First-principles data

Compound & Space group & System & Method & Remark & Result & experiment \\
\hline
monoclinic Ga$_2$O$_3$ & - & +2.4% biaxial strain parallel to (100) & DFT (r2SCAN) & - & computed smallest direct gap 2.934 eV & unstrained Ga2O3 (β, C2/m): smallest direct gap 4.9 eV (ARPES) \\
BiSr$_2$SbO$_6$ & R-3 & external pressure of 8 GPa & DFT (r2SCAN) & - & static dielectric constant 25 & - \\
GaCu$_2$Zr & P6$_3$/mmc & at the lattice parameters of ZrCu$_2$Sn & DFT (r2SCAN) & - & density of states within about 0.2 eV of the Fermi level 0.499 states/eV per atom & - \\
Al$_6$N$_2$P$_3$As & P3m1 & - & hybrid DFT (HSE06) & - & computed band gap 0.2 eV & - \\
ordered In$_{0.75}$Ga$_{0.25}$Se$_{0.75}$S$_{0.25}$ & Cm & +1% strain applied along the [001] axis & rVV10 & - & volume 29 Å³ per atom & - \\
ZnNiAgSr & R3m & - & DFT (PBEsol) & - & elastic Debye temperature 210.3 K & - \\
In$_3$P$_2$N & P3m1 & - & DFT (PBEsol) & - & volume 22 Å³ per atom & - \\
ordered Sr$_{0.5}$Ca$_{0.5}$O & P4/mmm & superlattice, 3/3 stacking & rigid-ion Morse (force field) & - & volume 15 Å³ per atom & - \\
ordered CsBa$_{0.25}$Sr$_{0.75}$Bi & I-42m & - & PBE0+SOC & - & volume 52 Å³ per atom & - \\
rhombohedral perovskite NbKO$_3$ & - & - & DFT (PBEsol) & - & lowest optical phonon at the zone centre (negative if imaginary) 177.5 cm⁻¹ & - \\
PbNa$_2$GeSe$_4$ & Cm & +2.25% biaxial strain parallel to (010) & hybrid DFT (HSE06) & - & longest distance from Ge to its first shell of neighbours 2.414 Å & - \\
Mn$_3$LiS$_4$F$_2$ & P-3m1 & +2% strain applied along the [11-20] axis & MS-B86bl & - & density of states within about 0.2 eV of the Fermi level 0.289 states/eV per atom; spin polarisation near the Fermi level 73.09 %; largest spin moment on one atom 4.295 μB & - \\
BiAuSr$_2$O$_6$ & C2/m & - & MACE-MPA-0+D3(BJ) (machine-learned potential) & - & bulk modulus 84 GPa & - \\
Au$_4$V$_3$Nb$_5$ & P1 & - & DFT (PBEsol) & - & density of states within about 0.4 eV of the Fermi level 0.953 states/eV per atom; shear modulus (Hill average) 45.48 GPa; Young's modulus (Hill average) 126.2 GPa; highest zone-centre vibration of the computed cell 254.9 cm⁻¹; Poisson's ratio (Hill average) 0.388; longitudinal speed of sound in a polycrystal 4.557 km/s & - \\
SrMn2H6 & P6/mmm & - & DFT (r2SCAN) & doubtful & largest spin moment on one atom 3.125 μB & - \\
Ca$_2$GeI$_6$ & R-3m & - & r2SCAN+rVV10 & doubtful: it includes the strain energy of another functional's geometry & formation energy -1.6 eV per atom & - \\
BiFeLa$_3$ & R3m & +1% biaxial strain parallel to (0001) & DFT (PBEsol) & - & volume 28 Å³ per atom & - \\
BiBaLi$_2$P & I4mm & - & PET-OMat-S (machine-learned potential) & - & elastic constant C44 26.75 GPa; Poisson's ratio (Hill average) 0.156; longitudinal speed of sound in a polycrystal 3.861 km/s; transverse speed of sound in a polycrystal 2.465 km/s; elastic Debye temperature 276.2 K & - \\
Y$_2$OSeF$_2$ & R-3m & - & GW (G₀W₀@r2SCAN) & - & computed band gap 4.3 eV & - \\
chalcopyrite AgGaS2 & I-42d & -0.75% uniaxial strain along [001] & DD-r2SCANH & - & computed smallest direct gap 2.640 eV & unstrained AgGaS2 (I-42d): band gap 2.73 eV \\
CoNiGe4 & R-3m & - & DFT-LDA & - & computed band gap 0.0 eV & - \\
MgPdPtZr & F-43m & - & hybrid DFT (HSE06) & without LO-TO splitting & highest zone-center phonon 268 cm⁻¹ & - \\
AgYNa$_2$Br$_6$ & R3 & - & DFT-LDA & doubtful & hole mass (harmonic mean over directions) 3.643 m_e & - \\
Al$_2$Ca$_3$Se$_6$ & R3 & - & hybrid DFT (HSE06) & - & volume 29 Å³ per atom & - \\
InAuPd$_4$ & C2/m & external pressure of 3 GPa & PET-MAD-S 1.6 (machine-learned potential) & - & lowest optical phonon at the zone centre (negative if imaginary) 96.59 cm⁻¹ & - \\
MgSr$_5$ & P-6m2 & - & PET-OMAD-S (machine-learned potential) & - & volume 48 Å³ per atom & - \\
AlHg$_2$LiSe$_4$ & I-4 & +3% biaxial strain parallel to (110) & LC-ωPBE+SOC & - & computed smallest direct gap 5.889 eV & - \\
L10 IrV & - & - & DFT-LDA & - & density of states within about 0.2 eV of the Fermi level 1.101 states/eV per atom; mean Fermi velocity 4.411 10⁵ m/s & - \\
Ti4STe7 & P3m1 & - & rVV10 & - & shear modulus (Hill average) 14.88 GPa; Young's modulus (Hill average) 39.15 GPa; elastic constant C11 83.51 GPa; elastic constant C12 29.65 GPa; elastic constant C13 18.13 GPa; elastic constant C33 42.32 GPa & - \\
Ti6BSb2 & P-62m & - & DFT (r2SCAN) & - & computed band gap 0.0 eV & - \\
Sn$_3$Se$_4$TeS & Cm & - & r2SCAN+rVV10 & - & mean distance from the Sn site to its 6 nearest neighbours 2.731 Å & - \\
Sc2Ni2Si & Immm & -2.25% biaxial strain in the (001) plane & hybrid DFT (HSE06) & - & lowest optical phonon at the zone centre (negative if imaginary) 166.1 cm⁻¹ & - \\